hydroxylated (101) face of α-cristobalite SiO2 with 4.9 OH nm⁻² present as single silanols, band of the bend of OH bonded to Si (mixed with the Si-O stretch of OH bonded to Si; motion of the slab's own bonds; 2 modes per cell) at the reacting site after the step O-Hf(C5H5)(NMe2)2* → O-HfH(C5H5)(NMe2)* + MeN=CH2 (earlier: HfCp(NMe2)3 binds at O-H and loses NMe2 as HNMe2), in-plane cell area of 1.6 nm² by r2SCAN+rVV10 (remark: the product may have lower forms) => contribution of the assigned motion to the band 46 %
Si(001)-2×1 surface without adsorbates, band of the rock of CH3 bonded to Si (mixed with the wag of SiH2 bonded to C and Si; 2 modes per cell) at the reacting site after the step SiH3CH3(g) → SiH2CH3* + H* (at the two atoms of one dimer (bare Si and bare Si)), in-plane cell area of 2.4 nm² by r2SCAN+rVV10 (remark: the product may have lower forms) => contribution of the assigned motion to the band 60 %